- cubic GaSb, point defect Cu_Ga, q = -2, defect density 1×10²⁰ cm⁻³, without phonon-carrier scattering: PBEsol (partly with r2SCAN force constants) + T-matrix and Boltzmann transport (remark: the same calculation in r2SCAN missed its lab check on dopants that give free carriers; the defect's scattering is probably a little low; the host's gap nearly or wholly closes in this functional) lattice thermal conductivity at 300 K with defect scattering from force-constant changes only 24.2 W/mK
- HfZrO4 (P21), interstitial Co, an ordered alloy, with the pure elements as reservoirs: rev-vdW-DF2 with HSE06 band edges (remark: a lower state may be missing; not checked against measurements) defect formation energy with EF halfway between the VBM and CBM 3.26 eV, stable charge state q at midgap EF 1 e
- periclase (MgO), B_Mg-Ti_Mg, charge +1, spin 1, about C1 symmetry, nucleus: Mg with 5 O at 2.01 to 2.10 Å, 3.05 Å from the atom with the most spin: r2SCAN on HSE06 geometries ²⁵Mg nuclear quadrupole coupling constant 7.61 MHz, spin-up minus spin-down electron count in the atom's Voronoi cell 0.028 electrons
- cubic Y2O3 (Ia-3), Al on Y's site next to interstitial O, in its lowest form at each charge: hybrid DFT (HSE06) (remark: not checked against measurements) P_min (q = 0), lowest principal value of the elastic dipole tensor Pij (P > 0 for expansion) -8.8 eV, intermediate principal elastic dipole component, charge 0 (sign convention: positive = expansive) -7.3 eV, maximum eigenvalue of the elastic dipole tensor Pij for q = 0 (positive = expansive) -3.2 eV